First-principles data

At the DFT (r2SCAN) level, ZnNiCoFe (F-43m) shows an unscreened free-carrier plasma energy ħω_p of 6.49 eV, a lowest plasmon frequency of 6.86 eV, a fraction of incident sunlight absorbed by an opaque specimen of 37 %, a luminous transmittance of a 10 nm thick film of 16 % and an average interband ε₂ between 800 and 2500 nm of 11.
At the DFT (r2SCAN) level, TiNb2Ir5 (Pbam) shows an unscreened free-carrier plasma energy ħω_p of 3.42 eV, a lowest of the three principal unscreened plasma energies of 2.80 eV, a lowest plasmon frequency of 13.68 eV, a fraction of incident sunlight absorbed by an opaque specimen of 40 %, a luminous transmittance of a 10 nm thick film of 13 % and a hyperbolic bandwidth of 0.00 eV.
At the DFT (r2SCAN) level, Sc2SbS (Pnma) shows an unscreened free-carrier plasma energy ħω_p of 2.25 eV, a lowest of the three principal unscreened plasma energies of 1.48 eV, a lowest plasmon frequency of 17.65 eV, a fraction of incident sunlight absorbed by an opaque specimen of 60 %, a luminous transmittance of a 10 nm thick film of 42 % and a hyperbolic bandwidth of 0.00 eV.
According to r²SCAN+rVV10, Bi6AuPd3Sb2 (R-3) has an unscreened free-carrier plasma energy ħω_p of 3.82 eV, a lowest of the three principal unscreened plasma energies of 3.70 eV, a lowest plasmon frequency of 14.66 eV, a quasi-static Q_LSPR (−ε1/ε2) at 633 nm of 0.26, a fraction of incident sunlight absorbed by an opaque specimen of 32 % and a luminous transmittance of a 10 nm thick film of 14 %.
At the DFT (r2SCAN) level, GaMg14Sb (Amm2) shows an unscreened free-carrier plasma energy ħω_p of 4.86 eV, a lowest of the three principal unscreened plasma energies of 4.60 eV, a lowest plasmon frequency of 11.71 eV, a quasi-static Q_LSPR (−ε1/ε2) at 633 nm of 1.9, a fraction of incident sunlight absorbed by an opaque specimen of 14 % and a luminous transmittance of a 10 nm thick film of 19 %.
According to DFT (r2SCAN), Zr2Cu2Ga (P4/mbm) has an unscreened free-carrier plasma energy ħω_p of 3.00 eV, a lowest of the three principal unscreened plasma energies of 2.33 eV, a lowest plasmon frequency of 15.46 eV, a fraction of incident sunlight absorbed by an opaque specimen of 41 %, a luminous transmittance of a 10 nm thick film of 21 % and a hyperbolic bandwidth of 0.00 eV.
At the DFT (r2SCAN) level, ZnRuLa4 (C2/c) shows an unscreened free-carrier plasma energy ħω_p of 1.93 eV, a lowest of the three principal unscreened plasma energies of 1.73 eV, a lowest plasmon frequency of 11.02 eV, a fraction of incident sunlight absorbed by an opaque specimen of 44 %, a luminous transmittance of a 10 nm thick film of 27 % and a hyperbolic bandwidth of 0.00 eV.
At the DFT (r2SCAN) level, Zr2Ni12P7 (P-6) shows an unscreened free-carrier plasma energy ħω_p of 1.61 eV, a lowest of the three principal unscreened plasma energies of 1.33 eV, a lowest plasmon frequency of 21.26 eV, a fraction of incident sunlight absorbed by an opaque specimen of 46 %, a luminous transmittance of a 10 nm thick film of 31 % and a hyperbolic bandwidth of 0.00 eV.
According to DFT (r2SCAN), Mn2Fe (Cmcm) has an unscreened free-carrier plasma energy ħω_p of 3.36 eV, a lowest of the three principal unscreened plasma energies of 2.97 eV, a lowest plasmon frequency of 10.73 eV, a quasi-static Q_LSPR (−ε1/ε2) at 633 nm of 0.06, a fraction of incident sunlight absorbed by an opaque specimen of 42 % and a luminous transmittance of a 10 nm thick film of 25 %.
At the DFT (r2SCAN) level, La2PtZn3Ga4 (P-4m2) shows an unscreened free-carrier plasma energy ħω_p of 4.70 eV, a lowest of the three principal unscreened plasma energies of 4.24 eV, a lowest plasmon frequency of 13.31 eV, a quasi-static Q_LSPR (−ε1/ε2) at 633 nm of 0.26, a fraction of incident sunlight absorbed by an opaque specimen of 38 % and a luminous transmittance of a 10 nm thick film of 23 %.
At the DFT (r2SCAN) level, Zn6Ir3Mg2 (C2/m) shows an unscreened free-carrier plasma energy ħω_p of 4.43 eV, a lowest of the three principal unscreened plasma energies of 3.15 eV, a lowest plasmon frequency of 16.11 eV, a quasi-static Q_LSPR (−ε1/ε2) at 633 nm of 0.02, a fraction of incident sunlight absorbed by an opaque specimen of 43 % and a luminous transmittance of a 10 nm thick film of 33 %.
At the DFT (r2SCAN) level, GaIn5Mg2 (Cmcm) shows an unscreened free-carrier plasma energy ħω_p of 6.67 eV, a lowest of the three principal unscreened plasma energies of 6.19 eV, a lowest plasmon frequency of 11.48 eV, a quasi-static Q_LSPR (−ε1/ε2) at 633 nm of 1.8, a fraction of incident sunlight absorbed by an opaque specimen of 13 % and a luminous transmittance of a 10 nm thick film of 13 %.
At the DFT (r2SCAN) level, Ga2Ca4N (I4_1/amd) shows an unscreened free-carrier plasma energy ħω_p of 2.48 eV, a lowest of the three principal unscreened plasma energies of 1.60 eV, a lowest plasmon frequency of 11.05 eV, a fraction of incident sunlight absorbed by an opaque specimen of 54 %, a luminous transmittance of a 10 nm thick film of 30 % and a hyperbolic bandwidth of 0.10 eV.
According to DFT (r2SCAN), Be12Co (I4/mmm) has an unscreened free-carrier plasma energy ħω_p of 3.82 eV, a lowest of the three principal unscreened plasma energies of 3.60 eV, a lowest plasmon frequency of 20.09 eV, a fraction of incident sunlight absorbed by an opaque specimen of 47 %, a luminous transmittance of a 10 nm thick film of 25 % and a hyperbolic bandwidth of 0.00 eV.
At the DFT (r2SCAN) level, Au6Pd5Hf (Immm) shows an unscreened free-carrier plasma energy ħω_p of 4.39 eV, a lowest of the three principal unscreened plasma energies of 4.30 eV, a quasi-static Q_LSPR (−ε1/ε2) at 633 nm of 0.26, a fraction of incident sunlight absorbed by an opaque specimen of 38 %, a luminous transmittance of a 10 nm thick film of 24 % and a hyperbolic bandwidth of 0.00 eV.
At the r²SCAN+rVV10 level, HfBa2As3 (Cmcm) shows an unscreened free-carrier plasma energy ħω_p of 2.76 eV, a lowest of the three principal unscreened plasma energies of 0.41 eV, a lowest plasmon frequency of 10.63 eV, a fraction of incident sunlight absorbed by an opaque specimen of 64 %, a luminous transmittance of a 10 nm thick film of 48 % and a hyperbolic bandwidth of 0.72 eV.
According to DFT (r2SCAN), Zn3NiTi2 (P6/mmm) has an unscreened free-carrier plasma energy ħω_p of 3.18 eV, a lowest of the three principal unscreened plasma energies of 2.49 eV, a lowest plasmon frequency of 14.96 eV, a quasi-static Q_LSPR (−ε1/ε2) at 633 nm of 0.18, a fraction of incident sunlight absorbed by an opaque specimen of 41 % and a luminous transmittance of a 10 nm thick film of 22 %.
At the DFT (r2SCAN) level, CuNiV2 (P4/mmm) shows an unscreened free-carrier plasma energy ħω_p of 4.20 eV, a lowest of the three principal unscreened plasma energies of 3.88 eV, a lowest plasmon frequency of 14.14 eV, a quasi-static Q_LSPR (−ε1/ε2) at 633 nm of 0.07, a fraction of incident sunlight absorbed by an opaque specimen of 38 % and a luminous transmittance of a 10 nm thick film of 21 %.
According to r²SCAN+rVV10, Ag4Te2SeS5 (Amm2) has an unscreened free-carrier plasma energy ħω_p of 1.32 eV, a lowest of the three principal unscreened plasma energies of 0.70 eV, a lowest plasmon frequency of 16.46 eV, a fraction of incident sunlight absorbed by an opaque specimen of 65 %, a luminous transmittance of a 10 nm thick film of 44 % and a hyperbolic bandwidth of 0.04 eV.
According to DFT (r2SCAN), SnAlMg14 (Amm2) has an unscreened free-carrier plasma energy ħω_p of 5.70 eV, a lowest of the three principal unscreened plasma energies of 5.64 eV, a lowest plasmon frequency of 11.54 eV, a quasi-static Q_LSPR (−ε1/ε2) at 633 nm of 2.4, a fraction of incident sunlight absorbed by an opaque specimen of 12 % and a luminous transmittance of a 10 nm thick film of 20 %.
At the DFT (r2SCAN) level, RhRuTa2 (C2/m) shows an unscreened free-carrier plasma energy ħω_p of 3.82 eV, a lowest of the three principal unscreened plasma energies of 2.88 eV, a lowest plasmon frequency of 13.37 eV, a fraction of incident sunlight absorbed by an opaque specimen of 40 %, a luminous transmittance of a 10 nm thick film of 16 % and a hyperbolic bandwidth of 0.00 eV.
According to DFT (r2SCAN), Pd8Ge2Sb (C2/m) has an unscreened free-carrier plasma energy ħω_p of 4.82 eV, a lowest of the three principal unscreened plasma energies of 4.02 eV, a quasi-static Q_LSPR (−ε1/ε2) at 633 nm of 0.23, a fraction of incident sunlight absorbed by an opaque specimen of 39 %, a luminous transmittance of a 10 nm thick film of 28 % and a hyperbolic bandwidth of 0.00 eV.
According to DFT (r2SCAN), C15 Laves phase CeMg2 (Fd-3m) has an unscreened free-carrier plasma energy ħω_p of 2.76 eV, a lowest of the three principal unscreened plasma energies of 2.53 eV, a lowest plasmon frequency of 10.80 eV, a quasi-static Q_LSPR (−ε1/ε2) at 633 nm of 0.81, a fraction of incident sunlight absorbed by an opaque specimen of 34 % and a luminous transmittance of a 10 nm thick film of 34 %.
At the DFT (r2SCAN) level, Al (Fm-3m) shows an unscreened free-carrier plasma energy ħω_p of 12.37 eV, a lowest plasmon frequency of 16.10 eV, a quasi-static Q_LSPR (−ε1/ε2) at 633 nm of 1.2, a fraction of incident sunlight absorbed by an opaque specimen of 11 %, a luminous transmittance of a 10 nm thick film of 6 % and an average interband ε₂ between 800 and 2500 nm of 37. Experiment gives it a plasma energy of 15.1 eV (Drude plasma energy).
At the DFT (r2SCAN) level, RhNiLa2 (P2_1/m) shows an unscreened free-carrier plasma energy ħω_p of 4.30 eV, a lowest of the three principal unscreened plasma energies of 3.48 eV, a lowest plasmon frequency of 10.53 eV, a fraction of incident sunlight absorbed by an opaque specimen of 42 %, a luminous transmittance of a 10 nm thick film of 20 % and a hyperbolic bandwidth of 0.00 eV.
According to DFT (r2SCAN), PdZrAs2 (P4/nmm) has an unscreened free-carrier plasma energy ħω_p of 4.61 eV, a lowest of the three principal unscreened plasma energies of 3.05 eV, a lowest plasmon frequency of 18.19 eV, a quasi-static Q_LSPR (−ε1/ε2) at 633 nm of 0.25, a fraction of incident sunlight absorbed by an opaque specimen of 37 % and a luminous transmittance of a 10 nm thick film of 22 %.
According to DFT (r2SCAN), Ni3Ca2Si2 (C2/m) has an unscreened free-carrier plasma energy ħω_p of 3.65 eV, a lowest of the three principal unscreened plasma energies of 1.46 eV, a lowest plasmon frequency of 15.09 eV, a quasi-static Q_LSPR (−ε1/ε2) at 633 nm of 0.05, a fraction of incident sunlight absorbed by an opaque specimen of 46 % and a luminous transmittance of a 10 nm thick film of 34 %.
At the DFT (r2SCAN) level, ZrZnAl2 (P4/mmm) shows an unscreened free-carrier plasma energy ħω_p of 5.62 eV, a lowest of the three principal unscreened plasma energies of 5.51 eV, a lowest plasmon frequency of 15.97 eV, a threshold photon energy ħω_ib for interband absorption of 0.30 eV, a fraction of incident sunlight absorbed by an opaque specimen of 47 % and a luminous transmittance of a 10 nm thick film of 20 %.
According to DFT (r2SCAN), HfTi2Rh5 (Pbam) has an unscreened free-carrier plasma energy ħω_p of 2.97 eV, a lowest of the three principal unscreened plasma energies of 2.76 eV, a lowest plasmon frequency of 10.85 eV, a fraction of incident sunlight absorbed by an opaque specimen of 41 %, a luminous transmittance of a 10 nm thick film of 15 % and a hyperbolic bandwidth of 0.00 eV.
At the DFT (r2SCAN) level, Au2Pd9Nb (P4/mmm) shows an unscreened free-carrier plasma energy ħω_p of 3.49 eV, a lowest of the three principal unscreened plasma energies of 3.31 eV, a quasi-static Q_LSPR (−ε1/ε2) at 633 nm of 0.43, a fraction of incident sunlight absorbed by an opaque specimen of 34 %, a luminous transmittance of a 10 nm thick film of 20 % and a hyperbolic bandwidth of 0.00 eV.
According to DFT (r2SCAN), Sn3Zn6Sc2 (P-62m) has an unscreened free-carrier plasma energy ħω_p of 2.63 eV, a lowest plasmon frequency of 13.71 eV, a quasi-static Q_LSPR (−ε1/ε2) at 633 nm of 0.11, a fraction of incident sunlight absorbed by an opaque specimen of 37 %, a luminous transmittance of a 10 nm thick film of 11 % and a hyperbolic bandwidth of 0.00 eV.
At the DFT (r2SCAN) level, Rh2SrGeP (I4mm) shows an unscreened free-carrier plasma energy ħω_p of 3.83 eV, a lowest of the three principal unscreened plasma energies of 3.56 eV, a lowest plasmon frequency of 15.97 eV, a fraction of incident sunlight absorbed by an opaque specimen of 50 %, a luminous transmittance of a 10 nm thick film of 32 % and a hyperbolic bandwidth of 0.00 eV.